{"formula": "AsOCl", "sg": "P212121, no. 19", "case": "(101)-oriented surface", "xc": "r2SCAN+rVV10", "surface energy γ [J/m²]": 0.1}
{"formula": "ThMn2Fe2P12", "sg": "C2/m", "xc": "r²SCAN", "total magnetic moment per atom [μ_B/atom]": 0.1}
{"formula": "HoAlB4", "sg": "P6/mmm, no. 191", "xc": "r²SCAN", "volumetric mass density [g/cc]": 6.52, "decomposition energy ΔE_d (compound minus competing phases) [meV atom⁻¹]": 204, "N(E_F) [per eV per atom]": 0.20}
{"formula": "AlGeO3", "sg": "C2/m, no. 12", "xc": "HSE", "total magnetic moment per atom [μ_B/atom]": 0.0}
{"formula": "CaB2O4", "sg": "Pbcn", "xc": "HSE", "calculated VBM–CBM gap [eV]": 7.2}
{"formula": "LiCuSb", "sg": "P63mc, no. 186", "case": "(10-12)-oriented surface", "xc": "r²SCAN", "surface energy γ [J/m²]": 0.5}
{"formula": "HfSe2S", "sg": "P21/m, no. 11", "case": "carriers: both", "xc": "HSE", "effective mass m* of electrons along the axis of smallest mass from the HSE06 hybrid functional [mₑ]": 0.10, "HSE06 electron effective mass along the heaviest direction [mₑ]": 4.46, "electron density-of-states effective mass (HSE06) [mₑ]": 1.08, "assured electron density-of-states effective mass (HSE06) [mₑ]": 1.08, "electron Fermi-surface complexity factor calculated with the HSE06 hybrid functional": 7.8, "assured electron complexity factor (HSE06)": 7.8}
{"formula": "ordered Mg0.5Cd0.5Se2", "sg": "R-3, no. 148", "xc": "r2SCAN+rVV10", "G-modulus [GPa]": 28, "E [GPa]": 73}
{"formula": "Ti5O9(SO4)", "sg": "P-1, no. 2", "xc": "HSE", "remark": "without LO-TO splitting", "highest-frequency Γ mode without LO–TO splitting [cm-1]": 1432}
{"formula": "Ca3Sc4O8", "sg": "R-3m, no. 166", "xc": "r2SCAN, for the best-conducting or the mean polarisation", "lowest plasmon excitation energy (polarization-averaged or polarized along the best-conducting direction) [eV]": 2.04}
{"formula": "Mg3As2I12", "sg": "P2/m", "xc": "r2SCAN with independent particles and HSE06's gap, at 589 nm", "optical birefringence at λ = 589 nm (provided ħω is below the direct bandgap)": 0.229, "refractive index n at 589 nm (below the direct band gap)": 2.54}
{"formula": "rutile HfO2", "case": "wavelength: 213, thickness: 1200, diameter: 40, bias: 3, gap: HSE06, bands: semilocal", "xc": "AMSET (on r2SCAN's bands)", "photodiode electron mobility μ_n [cm²/Vs]": 45.0, "hole mobility in the photodiode [cm²/Vs]": 14.4}
{"formula": "PdPb3Bi2", "sg": "P4/mmm, no. 123", "xc": "r²SCAN", "r2SCAN superconducting gap anisotropy on the Fermi surface [%]": 30, "clean-limit coherence length (r2SCAN) [nm]": 77, "clean-limit London penetration depth (r2SCAN) [nm]": 47, "r2SCAN-calculated λ × mean-squared phonon energy [meV²]": 45, "α²F-weighted log-average phonon energy from r2SCAN [meV]": 4.4}
{"formula": "YSc3", "sg": "Cmcm", "xc": "GGA-PBEsol", "G-modulus [GPa]": 27, "E [GPa]": 69}
{"formula": "TbCuGeH2", "sg": "P63/mmc", "xc": "GGA-PBEsol", "G-modulus [GPa]": 86, "E [GPa]": 206}
{"formula": "Y2Sc4Si6O21", "sg": "C2, no. 5", "xc": "r²SCAN", "volumetric mass density [g/cc]": 3.63, "decomposition energy ΔE_d (compound minus competing phases) [meV atom⁻¹]": 3, "atomisation energy per atom [eV per atom]": 6.85}